r²SCAN run on orthorhombic V₄SiC₂ (Cmcm, #63) finished: elastic stiffness C44 = 108 GPa, elastic stiffness C55 = 183 GPa, elastic stiffness C66 = 202 GPa
r²SCAN run on orthorhombic Fe₅Ni₃ (Cmmm, #65) finished: elastic stiffness C44 = 62.3 GPa, elastic stiffness C55 = 128 GPa, elastic stiffness C66 = 138 GPa
r²SCAN run on rhombohedral PbTa₄O₁₁ (R32, #155) finished: elastic stiffness C11 = 232 GPa, elastic stiffness C12 = 212 GPa, elastic stiffness C13 = 105 GPa, elastic stiffness C33 = 344 GPa, elastic stiffness C44 = 97.8 GPa, elastic stiffness C14 = -8.4 GPa
r²SCAN run on monoclinic K₂Cr₂US₆ (C2/m, #12) finished: elastic stiffness C11 = 93.9 GPa, elastic stiffness C12 = 34.7 GPa, elastic stiffness C13 = 17.7 GPa, elastic stiffness C22 = 92.1 GPa, elastic stiffness C23 = 21.1 GPa, elastic stiffness C33 = 66.6 GPa
r2SCAN+rVV10 run on tetragonal BaAl₂Se₄ (P4/nbm, #125) finished: elastic stiffness C11 = 53.0 GPa, elastic stiffness C12 = 18.5 GPa, elastic stiffness C13 = 18.5 GPa, elastic stiffness C33 = 90.3 GPa, elastic stiffness C44 = 19.2 GPa, elastic stiffness C66 = 15.1 GPa
r²SCAN run on tetragonal Ni₂RhPt (I4̄m2, #119) finished: elastic stiffness C11 = 308 GPa, elastic stiffness C12 = 208 GPa, elastic stiffness C13 = 185 GPa, elastic stiffness C33 = 353 GPa, elastic stiffness C44 = 126 GPa, elastic stiffness C66 = 148 GPa
r²SCAN run on tetragonal Ir₂TiIn (P4/mmm, #123) finished: elastic stiffness C11 = 359 GPa, elastic stiffness C12 = 90.0 GPa, elastic stiffness C13 = 165 GPa, elastic stiffness C33 = 300 GPa, elastic stiffness C44 = 72.8 GPa, elastic stiffness C66 = 76.3 GPa
r²SCAN run on orthorhombic Mg₃Cu₃Ga₈ (Immm, #71) finished: elastic stiffness C44 = 23.6 GPa, elastic stiffness C55 = 30.3 GPa, elastic stiffness C66 = 41.5 GPa
r²SCAN run on orthorhombic MgPd₂In (Cmcm, #63) finished: elastic stiffness C11 = 142 GPa, elastic stiffness C12 = 114 GPa, elastic stiffness C13 = 107 GPa, elastic stiffness C22 = 196 GPa, elastic stiffness C23 = 56.1 GPa, elastic stiffness C33 = 192 GPa
r²SCAN run on orthorhombic K₂PdO₂ (Immm, #71) finished: elastic stiffness C44 = 2.0 GPa, elastic stiffness C55 = 22.1 GPa, elastic stiffness C66 = 36.5 GPa
r2SCAN+U run on CrSbO4 (Cmmm) finished: elastic stiffness C44 = 111 GPa, elastic stiffness C55 = 145 GPa, elastic stiffness C66 = 48.2 GPa
r²SCAN run on monoclinic SrIn₂F₈ (C2/m, #12) finished: elastic stiffness C11 = 210 GPa, elastic stiffness C12 = 67.4 GPa, elastic stiffness C13 = 61.0 GPa, elastic stiffness C22 = 200 GPa, elastic stiffness C23 = 71.7 GPa, elastic stiffness C33 = 167 GPa
r2SCAN+rVV10 run on Tl2Se3 (C2/c) finished: elastic stiffness C44 = 7.5 GPa, elastic stiffness C55 = 16.2 GPa, elastic stiffness C66 = 2.7 GPa, elastic stiffness C15 = 2.6 GPa, elastic stiffness C25 = 1.5 GPa, elastic stiffness C35 = 7.2 GPa
r²SCAN run on orthorhombic Y₂Pd₂Si₃ (Cmcm, #63) finished: elastic stiffness C11 = 198 GPa, elastic stiffness C12 = 72.0 GPa, elastic stiffness C13 = 81.1 GPa, elastic stiffness C22 = 239 GPa, elastic stiffness C23 = 72.8 GPa, elastic stiffness C33 = 239 GPa
r²SCAN run on orthorhombic Ca₇Ag₂Au₂ (Imm2, #44) finished: elastic stiffness C44 = 10.1 GPa, elastic stiffness C55 = 20.7 GPa, elastic stiffness C66 = 17.6 GPa
r²SCAN run on rhombohedral RbNdO₂ (R3̄m, #166) finished: elastic stiffness C11 = 173 GPa, elastic stiffness C12 = 52.6 GPa, elastic stiffness C13 = 34.3 GPa, elastic stiffness C33 = 123 GPa, elastic stiffness C44 = 28.5 GPa, elastic stiffness C14 = 4.2 GPa
r²SCAN run on PdAu4In (C2/m) finished: elastic stiffness C44 = 43.0 GPa, elastic stiffness C55 = 25.2 GPa, elastic stiffness C66 = 26.2 GPa, elastic stiffness C15 = 1.4 GPa, elastic stiffness C25 = 7.4 GPa, elastic stiffness C35 = -12.1 GPa
r²SCAN run on orthorhombic Ca₅Te₃O₁₄ (Cmce, #64) finished: elastic stiffness C44 = 88.0 GPa, elastic stiffness C55 = 72.5 GPa, elastic stiffness C66 = 83.8 GPa
r²SCAN run on monoclinic Sc₄ZrCo (C2/m, #12) finished: elastic stiffness C11 = 115 GPa, elastic stiffness C12 = 38.7 GPa, elastic stiffness C13 = 31.4 GPa, elastic stiffness C22 = 141 GPa, elastic stiffness C23 = 45.2 GPa, elastic stiffness C33 = 112 GPa
r²SCAN run on ScPtCu2 (I4/mmm) finished: elastic stiffness C11 = 216 GPa, elastic stiffness C12 = 131 GPa, elastic stiffness C13 = 122 GPa, elastic stiffness C33 = 192 GPa, elastic stiffness C44 = 85.5 GPa, elastic stiffness C66 = 28.7 GPa
r²SCAN run on monoclinic CrAu₂ (C2/m, #12) finished: elastic stiffness C11 = 198 GPa, elastic stiffness C12 = 119 GPa, elastic stiffness C13 = 99.9 GPa, elastic stiffness C22 = 166 GPa, elastic stiffness C23 = 127 GPa, elastic stiffness C33 = 154 GPa
r2SCAN+U run on trigonal MgNi₂F₆ (P3̄1m, #162) finished: elastic stiffness C11 = 182 GPa, elastic stiffness C12 = 83.2 GPa, elastic stiffness C13 = 83.4 GPa, elastic stiffness C33 = 130 GPa, elastic stiffness C44 = 66.6 GPa, elastic stiffness C15 = -5.1 GPa
r²SCAN run on monoclinic Pb₂TeO₅ (C2/c, #15) finished: elastic stiffness C11 = 102 GPa, elastic stiffness C12 = 55.3 GPa, elastic stiffness C13 = 64.7 GPa, elastic stiffness C22 = 118 GPa, elastic stiffness C23 = 47.4 GPa, elastic stiffness C33 = 190 GPa
r²SCAN run on Nb2VFe3 (R-3m) finished: elastic stiffness C11 = 329 GPa, elastic stiffness C12 = 136 GPa, elastic stiffness C13 = 111 GPa, elastic stiffness C33 = 329 GPa, elastic stiffness C44 = 60.8 GPa, elastic stiffness C14 = 4.1 GPa